Within DFT (r2SCAN), Ca3CuIrO6 (space group C2/c) is found to have an average electron effective mass of 21.00 m_e.
Sc2MgZn16 (space group R3m) was studied in DFT (r2SCAN), where its shear modulus of elasticity equals 56.0 GPa, its Young's modulus equals 140 GPa, its Poisson ratio (ν) equals 0.25, its density equals 6.68 g/cm3, its B equals 93.6 GPa and its universal anisotropy factor AU equals 0.06.
Within r2SCAN+U+rVV10 shifted to the HSE06 gap, KMoCl₆ (space group Cm) is found to have a calculated absorption onset energy minus bandgap of 0.31 eV, an absorption threshold for vertical transitions at α = 10 μm⁻¹ of 2.08 eV, a 589 nm absorption coefficient due to k-conserving transitions of 11 per μm and an ideal solar cell efficiency for a 0.5 μm thick absorber with direct absorption only of 21.9 %.
K3NaZn2Sn2 (space group Pm) was studied in r2SCAN shifted to the HSE06 gap, where its refractive index at 589 nm in a direction 23° from the a axis equals 3.59, its refractive index nb at 589 nm equals 4.60 and its n (λ = 589 nm, E at 38° to c) equals 5.08.
Ti₂Pd₆Cu (space group Fmmm) was studied in DFT (r2SCAN), where its enthalpy of formation equals -0.51 eV per atom.
Within r2SCAN+rVV10, CsRbK2OBr2 (space group I4mm) is found to have a mean net atomic charge of Cs from Bader analysis of 0.78 e, a mean net atomic charge of Rb from Bader analysis of 0.81 e, a mean net atomic charge of K from Bader analysis of 0.80 e, a mean net atomic charge of O from Bader analysis of -1.50 e and a mean net atomic charge of Br from Bader analysis of -0.84 e.
Rb₄SrF₆ (space group R3̄c) was studied in hybrid DFT (HSE06), where its calculated smallest direct gap equals 7.88 eV and its bandgap calculated with spin–orbit coupling (SOC) equals 7.86 eV.
yttrium bismuthide (space group P6₃/mmc) was studied in r2SCAN+rVV10, where its bare intraband plasma frequency ħω_p equals 1.83 eV, its lowest of the three principal unscreened plasma energies equals 1.55 eV, its energy of the lowest-lying plasmon equals 12.75 eV, its percentage of solar radiation absorbed by an opaque slab equals 60 %, its T_vis of a 10 nm film equals 33 % and its width of the photon-energy range with hyperbolic dispersion equals 0.00 eV.
Ti₄Mo₃Pt (space group Pmmm) was studied in DFT (r2SCAN), where its plasma frequency equals 5.63 eV, its root mean square (RMS) electron velocity on the Fermi surface equals 4.34 ×10⁵ m/s, its figure of merit ρ0λ equals 7.27 ×10⁻¹⁶ Ω m², its smallest intraband plasma frequency equals 4.58 eV, its maximum Drude plasma frequency equals 6.69 eV and its resistivity scaling figure of merit ρλ for the best axis equals 5.37 ×10⁻¹⁶ Ω m².
TaMnP (space group P2₁/m) was studied in DFT (r2SCAN), where its magnetic moment equals 0.21 μB per atom.
(NF4)(BF4) (space group Pbcm) was studied in r2SCAN+rVV10, where its stiffness coefficient c11 equals 19.6 GPa, its stiffness coefficient c12 equals 16.4 GPa, its stiffness coefficient c13 equals 15.1 GPa, its stiffness coefficient c22 equals 34.8 GPa, its stiffness coefficient c23 equals 23.2 GPa and its stiffness coefficient c33 equals 29.3 GPa.
Within r2SCAN+U, K₄MnMo₃O₁₂ (space group P1̄) is found to have a magnetic moment of 0.00 μB per atom.